Compound & Symmetry & Functional & Electron-phonon coupling constant λ \\
\hline
A15 trichromium silicide & - & linear response in PBEsol & 0.34 \\
tantalum dihydride (TaH$_{2}$) & Fm$\bar{3}$m, no. 225 & linear response in PBEsol & 0.72 \\